Calculated properties

- rhombohedral NbO6V3 (R32): r2SCAN+U (remark: the magnetic order is undecided) largest atomic moment 2.02 μB, magnetisation 0.00 T, lead of parallel spins over the best other order -73 meV per magnetic atom
- tetragonal CrO6Sr2Ta (I4/m): r²SCAN largest atomic moment 2.35 μB, magnetisation 0.00 T, lead of parallel spins over the best other order -28 meV per magnetic atom
- tetragonal CoNaS2 (I-42d): PBE largest atomic moment 0.83 μB, magnetisation 0.00 T, size of the spin polarisation at Fermi level 0.0 %, lead of parallel spins over the best other order -13 meV per magnetic atom
- trigonal CrF6LiMn (P321): r2SCAN+U largest atomic moment 4.24 μB, magnetisation 0.45 T, lead of parallel spins over the best other order -4 meV per magnetic atom [expt.: CrF6LiMn (phase not stated): saturation moment per atom 0.456 μB (4.2 K)]